Calculated properties

## Ca1 Cu3 Ge2 O12 Si2 (space group C2/m, No. 12)
GGA-PBEsol results
remark: doubtful
harmonic average of the effective mass of holes over crystal directions: 5.674 m_e

## Zr10Ga6C (space group P-31m), Ti substituting for Zr (site 3 of 3), 5% Ti
r2SCAN meta-GGA results
length of lattice vector a: 8.093 angstrom
cell length c: 5.721 angstrom
⟨dNN⟩ at the dopant site: 2.154 angstrom
ΔV_atom/V_atom: -0.838 %

## In2 N7 Sc3 Y2 (space group R3m, No. 160), S atom occupying a N lattice site (SN) (site 3 of 7), 1 in 21
r2SCAN meta-GGA results
remark: doubtful
energy of substitution: 0.53 eV

## Al3 Ga1 La3 (space group P-1, No. 2)
r2SCAN+SOC results
remark: doubtful: the cells may differ in a second way, such as a distortion that only some of them made, so their differences needn't come from the stated change
mean density of states in a window of roughly ±0.4 eV centred on EF: 0.601 states/eV per atom

## S4 V3 (space group P6_3/m, No. 176)
r2SCAN+SOC results
mean density of states in a window of roughly ±0.4 eV centred on EF: 0.506 states/eV per atom

## Ga1 Ge1 Ru4 Zn2 (space group P4/mmm, No. 123), neutral Ru antisite on the Ge site (RuGe), 32-atom cell, from the pure elements
vdW-DF-C09 results
remark: doubtful: it includes the strain energy of another functional's geometry
E_form: 1.75 eV

## Ga2 S2 Te1 (space group I4_1md, No. 109)
GGA-PBEsol results
volume: 25.5 Å^3/atom

## La2 O7 Si2 (space group P1, No. 1), Cl atom occupying an O lattice site (ClO) (site 11 of 14), 1 in 28
GGA-PBEsol results
energy of substitution: 5.60 eV

## Rb2LiCrBr6 (space group P-3m1), (10-10) surface, 18.9 Å film
HSE06 hybrid DFT results
specific surface energy: 0.08 J/m^2

## Ag2 Ge1 K2 Se4(010) (space group Fddd, No. 70), 6.8 Å film
r2SCAN meta-GGA results
electron affinity: 3.08 eV

## Nb5Mo4Cu (space group P4/mmm)
MACE-MPA-0 (machine-learned potential) results
C44: 38.66 GPa
Hill-averaged Poisson ratio: 0.365
longitudinal wave velocity of the polycrystalline aggregate: 5.820 km/s
transverse wave speed cT in a polycrystalline solid: 2.680 km/s
elastic Debye temperature θD: 352.4 K

## Nb1 Se1 Ti1 (space group P4/nmm, No. 129), 2D sheet, 1 layer
HSE12+SOC results
computed Eg: 0.00 eV